Computed values

crystal & system & method & remark & log10 of the rate of crossing the barrier in s⁻¹ (from the gas at 1 Torr, per free site, 400 °C) & log10 of the rate of crossing the barrier in s⁻¹ (from the gas at 1 Torr, per free site, 600 °C) & log10 of the rate of crossing the barrier in s⁻¹ (from the gas at 1 Torr, per free site, 800 °C) & log10 of the rate of crossing the barrier in s⁻¹ (from the gas at 1 Torr, per free site, 1000 °C) \\
\hline
bare Si(111)-(2×2) surface with adatoms & reaction Si2H6(g) → SiH3* + SiH3* (dissociative adsorption; SiH3 goes to the Si adatom and SiH3 to the Si rest atom) at an adatom and the nearest rest atom (bare Si and bare Si), 1.54 nm² cell & transition-state theory on RPBE//r2SCAN+rVV10 & r2SCAN+rVV10 missed its lab check on barriers & -3.6 & -2.2 & -1.3 & -0.7 \\